| Formula | Symmetry | Case | Method | Remark | Result |
|---|---|---|---|---|---|
| monoclinic Pb2CdSeTe2(110) slab | No. 12 | 12.5-Å-thick slab | PET-OMAD-S (machine-learned potential) | - | surface formation energy 0.26 J/m² |
| Sr2Ir2GaGe | P4mm | - | WC | - | electronic density of states near the Fermi level (within about 0.4 eV) 0.490 states/eV per atom |
| tetragonal PtNi8(100) slab | No. 139 | 11.2-Å-thick slab | HSEsol | doubtful: the cells may be in different spin or electronic states, so their differences needn't come from the stated change | electronic density of states near the Fermi level (within about 0.2 eV) 0.212 states/eV per atom; spin polarization near the Fermi level 2.03 %; largest local spin magnetic moment μ_spin 1.182 μB |
| monoclinic InAl2As2Sb | No. 6 | Ga substituting for In (GaIn) (next to 3 As and 1 Sb), 1 out of 4 | TPSS | doubtful: it includes the strain energy of another functional's geometry | ΔE_sub -0.27 eV |
| hexagonal Pd6Cu2Ge(10-10) slab | No. 189 | 18.8-Å-thick slab | WC | - | calculated electronic band gap 0.00 eV |
| trigonal Zr3Ni4Si2 | No. 157 | neutral vacant Zr site (VZr), supercell size: 27 atoms, reference: pure elements | MACE-MPA-0 (machine-learned potential) | - | energy of formation 3.62 eV |
| Cd4Hg2S3Se3 | Pmm2 | In substituting for Cd (site 4 of 4), 1 in 8 | DFT-r2SCAN | - | cell length a 4.277 angstrom; b 4.292 angstrom; c 18.10 angstrom; average of the 4 shortest interatomic distances from the doping site 2.529 angstrom; per-atom volume change ΔV/V_0 1.487 % |
| MnIr2Co | I-4m2 | - | MACE-MPA-0 (machine-learned potential) | - | lowest Γ-point phonon frequency excluding acoustic modes (imaginary reported as negative) 113.8 1/cm |
| cubic Ca4Ir | No. 221 | Fe substituting for Ir (FeIr), 1 out of 8 | r2SCAN+rVV10 | - | electronic density of states near the Fermi level (within about 0.4 eV) 0.610 states/eV per atom; spin polarization near the Fermi level 1.18 %; largest local spin magnetic moment μ_spin 2.894 μB |
| cubic Cr23C6 | No. 225 | - | HISS | - | electronic density of states near the Fermi level (within about 0.4 eV) 0.486 states/eV per atom |
| rhombohedral Mg2IrAl3 | No. 166 | neutral vacant Ir site (VIr), 24-atom host supercell | DFT-r2SCAN | - | mean radial shift ⟨Δr⟩ of the defect's first neighbours (negative if inward) -0.038 angstrom; largest displacement of a host atom 0.068 angstrom |
| Nb4Pt | Fmmm | - | DFT-HSE06 | doubtful: it includes the strain energy of another functional's geometry | E_form -0.27 eV/atom |
| CaZnSi2N4 | I-4 | - | N12 | - | VRH shear modulus G 79.76 GPa; polycrystalline Young's modulus (Hill) 206.3 GPa; elastic stiffness c11 327.1 GPa; elastic stiffness c12 98.54 GPa; elastic stiffness c13 145.3 GPa; elastic stiffness c33 157.3 GPa |
| orthorhombic Ca2Ni(010) slab | No. 62 | 5.9-Å-thick slab | DFT-PBEsol | doubtful | electronic density of states near the Fermi level (within about 0.2 eV) 0.583 states/eV per atom |
| tetragonal TiCrCo2 | No. 123 | - | DFT (LDA) | - | electronic density of states near the Fermi level (within about 0.4 eV) 0.946 states/eV per atom; spin polarization near the Fermi level 34.72 %; largest local spin magnetic moment μ_spin 2.134 μB |
| orthorhombic BaMgAg | No. 62 | - | DFT-PBEsol | without LO-TO splitting | highest Γ-point phonon frequency 183 1/cm |
| CaYRhPd | F-43m | neutral Pd-on-Ca antisite, 32-atom cell, from the pure elements | vdW-DF2 | doubtful: it includes the strain energy of another functional's geometry | energy of formation 0.50 eV |
| monoclinic Hf3ZrSe6Te2 | No. 10 | neutral H interstitial defect (H_i), supercell size: 24 atoms, reference: pure elements | r2SCAN+D3(BJ) | - | energy of formation 0.94 eV |
| CdHg4Se2Te3 | I-4m2 | (100) surface, 6.8 Å film | DFT-HSE06 | doubtful: it includes the strain energy of another functional's geometry | surface formation energy 0.17 J/m² |
| Y2MnS4 | Cmc21 | neutral Y vacancy (7-fold site), 28-atom cell, from the pure elements | DFT-PBEsol | not the ground state | energy of formation 5.88 eV |
| tetragonal SrRuPF(101) slab | No. 129 | 14.5-Å-thick slab | PET-MAD-S 1.6 (machine-learned potential) | - | surface formation energy 1.18 J/m² |
| rhombohedral BiSbSeTe2 | No. 160 | - | PET-OMat-S+D3(BJ) (machine-learned potential) | - | VRH shear modulus G 18.18 GPa; polycrystalline Young's modulus (Hill) 46.51 GPa; elastic stiffness c11 68.09 GPa; elastic stiffness c12 21.72 GPa; elastic stiffness c13 27.18 GPa; elastic stiffness c33 38.16 GPa |
| Ta2Te3 | P21/m | - | SOGGA | - | electronic density of states near the Fermi level (within about 0.4 eV) 0.406 states/eV per atom |
| ZrTiSnS6 | - | sheet | r2SCAN+rVV10 | - | electron affinity (EA) 5.95 eV |
| monoclinic Mg5NbO6 | No. 12 | - | DFT-r2SCAN | - | electronic density of states near the Fermi level (within about 0.4 eV) 0.568 states/eV per atom |
| monoclinic Hf2WAl2Ga | No. 12 | - | MACE-MPA-0 (machine-learned potential) | - | volume per atom 17.1 A^3/atom |
| orthorhombic copper pyrovanadate (Cu2V2O7) | No. 43 | (010) surface, 10.2-Å-thick slab | HISS | not the ground state; doubtful: it includes the strain energy of another functional's geometry | surface formation energy 0.45 J/m² |
| B2 TiRu | - | Gd substituting for Ti (GdTi), 1 out of 16 | DFT-r2SCAN | - | electronic density of states near the Fermi level (within about 0.4 eV) 0.268 states/eV per atom; spin polarization near the Fermi level -2.97 %; net magnetic moment of the simulation cell (spin only) 7.128 μB; largest local spin magnetic moment μ_spin 6.805 μB |
| rhombohedral Sc3O | No. 167 | La substituting for Sc (LaSc), 1 out of 24 | DFT-PBEsol | - | electronic density of states near the Fermi level (within about 0.4 eV) 1.099 states/eV per atom |
| tetragonal TaRu2In | No. 123 | Ge substituting for In (GeIn), 1 out of 8 | DFT-HSE06 | doubtful: it includes the strain energy of another functional's geometry | ΔE_sub 0.82 eV |
| monoclinic ZrSnS4 | No. 11 | atomically thin sheet, layer count 2 | HISS | - | calculated electronic band gap 2.46 eV |
| monoclinic Ir2Co2NiAl5 | No. 10 | - | DFT-PBEsol | - | θ_D from elastic constants 478.4 K |